First-principles data

Task: estimate the HSE06 hybrid DFT result for the (11-20) surface of CsCaSbCl6 (P312) (14.0 Å film).
Answer: surface energy σ 0.15 J/m²